First-principles data

Crystal, Case, Method, Remark, Adsorption energy E_ads of the reactant (negative = exothermic) [eV], E(separated products) − E(separated reactants) [eV], "ΔE_rxn (separated reactants → separated products, best site found) [eV]", E(adsorbed products before desorption) − E(separated reactants) [eV], E_des of the gas-phase product [eV]
α-cristobalite SiO2(101) surface with 4.9 single silanol groups/nm², "reaction O-B(OMe)2* + H2O → O-B(OH)(OMe)* + MeOH (co-reactant's ligand exchange; following O-H* + B(OMe)3 → O-B(OMe)2* + MeOH; the grafted B is bonded to one O of the surface), simulation cell of area 1.63 nm²", r²SCAN+rVV10, not checked against measurements, -0.77, 0.33, 0.03, -0.49, 0.82